* MgHfAs$_{2}$ (R$\bar{3}$m, #166), (10$\bar{1}$0) surface plane, 5.5 Å thick: LDA electron affinity 4.21 eV
* TiSiC$_{2}$ (Pmc2$_{1}$, #26), (010) surface plane, 11.9 Å thick: r2SCAN electron affinity 3.28 eV